r2SCAN run on cubic CdLaMgSc (F-43m, No. 216), +1% uniaxial strain parallel to [100] finished: cell volume per atom = 27 A^3/atom